Formula, Symmetry, Theory, Remark, Result
InNbFe2, P3m1, r2SCAN+rVV10, the magnetic order is undecided, largest local moment 2.90 μ_B; saturation magnetisation μ_0M_s 0.37 T; magnitude of the spin polarization at the Fermi level 7 %; energy gain of the FM state over the most stable alternative spin configuration -8.5 meV per magnetic atom
Co2GaB, Cmcm, r2SCAN meta-GGA, -, largest local moment 1.67 μ_B; saturation magnetisation μ_0M_s 0.67 T; magnitude of the spin polarization at the Fermi level 29 %; energy gain of the FM state over the most stable alternative spin configuration 14 meV per magnetic atom
ZnPdMn, Pnma, r2SCAN meta-GGA, -, largest local moment 4.02 μ_B; saturation magnetisation μ_0M_s 0.00 T; magnitude of the spin polarization at the Fermi level 0.00 %; energy gain of the FM state over the most stable alternative spin configuration -40.2 meV per magnetic atom
MoFeF6, P4_122, r2SCAN+U, -, largest local moment 4.08 μ_B; saturation magnetisation μ_0M_s 0.15 T; energy gain of the FM state over the most stable alternative spin configuration -56 meV per magnetic atom
SrMgMn2O3Te, I4mm, r2SCAN meta-GGA, -, largest local moment 3.87 μ_B; saturation magnetisation μ_0M_s 0.00 T; energy gain of the FM state over the most stable alternative spin configuration -143.8 meV per magnetic atom
SiN2O7, P-1, r2SCAN+rVV10, the magnetic order is undecided, largest local moment 0.56 μ_B; saturation magnetisation μ_0M_s 0.05 T; energy gain of the FM state over the most stable alternative spin configuration 0.0 meV per magnetic atom
Mn4Si3, P2/m, r2SCAN meta-GGA, -, largest local moment 3.31 μ_B; saturation magnetisation μ_0M_s 1.38 T; magnitude of the spin polarization at the Fermi level 21 %; energy gain of the FM state over the most stable alternative spin configuration 6 meV per magnetic atom
Fe3Sn6Sb, C2/m, r2SCAN meta-GGA, the magnetic order is undecided, largest local moment 2.52 μ_B; saturation magnetisation μ_0M_s 0.00 T; magnitude of the spin polarization at the Fermi level 0.00 %; energy gain of the FM state over the most stable alternative spin configuration -22 meV per magnetic atom
Ga2Ni2O5, C2/m, r2SCAN+U, the magnetic order is undecided, largest local moment 1.71 μ_B; saturation magnetisation μ_0M_s 0.13 T; energy gain of the FM state over the most stable alternative spin configuration -58 meV per magnetic atom
Cu5O4F, P-1, r2SCAN meta-GGA, -, largest local moment 0.57 μ_B; saturation magnetisation μ_0M_s 0.00 T; energy gain of the FM state over the most stable alternative spin configuration -36 meV per magnetic atom
Sn2MoTe5, Cm, r2SCAN+rVV10, the magnetic order is undecided, largest local moment 1.18 μ_B; saturation magnetisation μ_0M_s 0.03 T; magnitude of the spin polarization at the Fermi level 2 %; energy gain of the FM state over the most stable alternative spin configuration -11 meV per magnetic atom
3R-NbS2, -, r2SCAN+rVV10, -, largest local moment 0.43 μ_B; saturation magnetisation μ_0M_s 0.00 T; energy gain of the FM state over the most stable alternative spin configuration -9 meV per magnetic atom